DFT results

Crystal & Space group & Case & Theory & Calculated band gap [eV] \\
\hline
HfPt6Ag & Cmmm & Cmmm order & DFT-PBEsol & 0.00 \\